crystal; symmetry; case; method; remark; result
monoclinic LiZnCl3; No. 12; neutral Zn vacancy (V_{Zn}), supercell of 30 atoms; r2SCAN+D4; -; "net spin moment of the cell 2 μB; largest spin moment on one atom 0.861 μB"
trigonal CdZn3Se2Te2; No. 156; -; SevenNet-0 (machine-learned potential); without LO-TO splitting; highest zone-center phonon frequency 195 cm-1
monoclinic V4Cr3Mo2; No. 8; -; SevenNet-l3i5 (machine-learned potential); -; formation energy -0.1 eV/atom
La2Sb; P4/nmm; (101) surface, 12.3 Å film; HSE03; doubtful: it includes the strain energy of another functional's geometry; surface energy 0.9 J/m2
Fe4Pt2Pd2Ni; -; (100) thin film, ~11 Å thick, indexed on the ordered crystal's axes, outermost Pd replaced by Mn; HSE06; -; net magnetic moment 2.1 μB/atom
monoclinic Y4AlCl5; No. 12; (010)-oriented surface, d_slab = 5.6 Å; HISS; doubtful: it includes the strain energy of another functional's geometry; surface energy 0.7 J/m2
Sr2LaInTe4; P2/m; neutral La-on-Sr antisite (site 1 of 2), 32-atom cell, from the pure elements; WC; doubtful: it includes the strain energy of another functional's geometry; formation energy 0.3 eV
hexagonal Cu11Al; No. 189; (10-10)-oriented surface, d_slab = 3.8 Å; HSEsol; -; work function 4.4 eV